Computed values

* gaseous TaCl3(OiPr), name: trichloro(isopropoxo)tantalum: ωB97M-V without VV10//ωB97X-D3(BJ) (remark: not checked against measurements) orientationally averaged static electronic polarizability 19.1 Å3
* the gas-phase dissociative ionization e⁻ + MgCp(SH) → MgCp⁺ + SH + 2 e⁻: r²SCAN-D4//ωB97X-D3(BJ) (remark: not checked against measurements) minimum energy thermochemically required for the reaction at 0 K 10.16 eV
* amorphous In-Ga-Zn oxide (In:Ga:Zn = 3:1:2), O atom (bonded to 3 In and 1 Zn; 3.67 Å from the defect) at interstitial H (charge +1; as a hydroxyl; nearest metals In at 2.4 Å, In at 2.6 Å, In at 2.8 Å, In at 2.9 Å and In at 3.4 Å): LAK on r²SCAN geometries (remark: such values missed their lab check; a learned potential made the glass) oxygen-17 quadrupolar coupling C_Q 1.45 MHz
* PF₂O(ads) on Ir(111): optB88-vdW//rev-vdW-DF2 (remark: the same calculation in rev-vdW-DF2 missed its lab check) formation energy (gas-phase reference states: H₂O, PH₃, HF, H₂) -3.15 eV
* adsorbed PO on Al/Sc-terminated Al₃Sc(111): rev-vdW-DF2 (remark: this method missed its lab check) formation energy w.r.t. H₂O(g) + PH₃(g) + H₂(g) -1.44 eV
* amorphous SiO₂ with 4.1 × 10¹⁴ F atoms/cm², reaction HfCp(NMe2)3 → Hf(C5H5)(NMe2)2* + NMe2* (opening one of the surface's Si-O bonds; HfCp(NMe2)3 = (cyclopentadienyl)tris(dimethylamido)hafnium), at a gas pressure of 10 Pa, in a 1.45 nm² simulation cell: transition-state theory on HSE06-D3(BJ)//r²SCAN+rVV10 (remark: r2SCAN+rVV10 missed its lab check on sticking probabilities; one patch of a glass that a learned potential made; the product can fall back, so it assumes a further step that takes 1 s; the slab has a lower form; with estimated vibrations) log10 of net reaction events per site per second at 150 °C, disregarding competing reactions 1.3, log10 of net reaction events per site per second at 250 °C, disregarding competing reactions -2.4, log10 of net reaction events per site per second at 350 °C, disregarding competing reactions -4.9, log10 of net reaction events per site per second at 450 °C, disregarding competing reactions -6.8
* breaking of the Zr-O bond in a cluster model of ZrO₂, Zr(OH)₃-OZr(OH)₃, on reaction with NH₃ in the aqueous phase, extra explicit waters: 3, etchant: 1 M, path: new group binds to the metal first: LC-ωPBE-D3(BJ)/SMD//B3LYP-D4 (remark: this method missed its lab check; the change with temperature is unreliable; the metal has fewer neighbors than in many solids, so may react far more easily than its film; the metal may hold too few waters; ωB97M-V's barriers on metals are below measured ones; forms with a further bridge, which can be much lower, were left out) lg(k/s⁻¹) per bond from Eyring theory at 80 °C and c(etchant) = 1 mol/L 2.8
* carborundum (SiC) (F4̄3m), O on C's site at the Si core of the 30° Shockley partial, Burgers vector 1/6⟨112⟩, line along ⟨110⟩, glide plane (111), core structure: glide set, with its core atoms paired along the line, one defect per 12.3 Å of line: DFT-r2SCAN (remark: not checked against measurements) charge transition level ε(+2/+1) at the dislocation core, relative to the bulk VBM 1.20 eV, charge transition level ε(+1/0) at the dislocation core, relative to the bulk VBM 1.24 eV, (+2/+1) transition level above the bulk valence band maximum for the defect in bulk material 1.43 eV, (+1/0) transition level above the bulk valence band maximum for the defect in bulk material 1.69 eV